PET-OMAD-S+D3(BJ) (machine-learned potential) run on PbCdTe2 [P3m1, trigonal], under 0.5 GPa finished: mean atomic volume = 37.7 Å³/atom
PBEsol+D3(BJ) run on Be3CdS2Te2 [R3m, rhombohedral] finished: mean atomic volume = 20.1 Å³/atom
GGA-PBEsol run on Hg3Zn3STe5 [P3m1] finished: mean atomic volume = 29.7 Å³/atom
GGA-PBEsol run on YNbCS [R3m], at 6 GPa finished: mean atomic volume = 14.8 Å³/atom